near-interfacial C-site Si in the SiO₂/4H-SiC(112̄0) system, 4-fold Si-coordinated site in 4H-SiC, 3.7 Å away from interface 2
functional: TASK
remark: one site in one model; a metastable level in HSE06; includes a wider rearrangement of the stack; not converged with the cell's size; its depth differs with its charge; the same calculation in HSE06 missed its lab check
ε(+2/+1) − E_VBM, 4H-SiC: 1.79 eV